First-principles data

restructured, fluorinated β-Ga2O3(010) surface bearing terminal and bridging fluorine, after uptake of 2.9 HF molecules per nm², 1.37 nm^2 surface supercell | r²SCAN+rVV10 (remark: a rebuilt layer, which a real surface needn't reach; from a provisional projection) | mean ICOHP for F-Ga pairs where the added F binds to 1 Ga -7.12 eV | average F–Ga ICOBI of added F atoms coordinated to 1 Ga 0.64